Computed values

The N_{O}–La_{Hf} pair in hafnium oxide (Pca2_1) (lowest-energy configuration for each charge state) was studied in DFT (r2SCAN) (remark: not checked against measurements), where its defect relaxation volume for q = 0 equals 14.5 Å³, its dE_f/dε for biaxial strain in the (001) plane, tension positive, q = 0 equals -195 meV/% and its strain derivative of the defect formation energy under uniaxial tension along [100], charge state 0 equals -97 meV/%.
Within DFT (r2SCAN), the H_{i}–V_{Si} pair in alpha-quartz silica (lowest-energy configuration for each charge state) (remark: depends on the cell's size; not checked against measurements) is found to have a defect relaxation volume in charge state +1 at EF = E_VBM of -1.0 Å³ and a relaxation volume for q = +1, EF at the CBM of 13.9 Å³.